clean (110) surface of molybdenum, C atom (bonded to H, 2 C and Ru; one of 4 alike) of intact adsorbed Ru(EtCp)2, coverage 0.89 per nm² by RPBE ΔSCF on r2SCAN+rVV10 geometries (remark: not checked against measurements; partly dissociated, with a bond stretched by over 18%) → core-level C 1s binding-energy shift (relative to C bonded to H, 2 C and Ru in gaseous Ru(EtCp)2, 1.43, 1.43 and 2.18 Å from its heavy neighbours, after adding the adsorbate-free surface's work function) -0.84 eV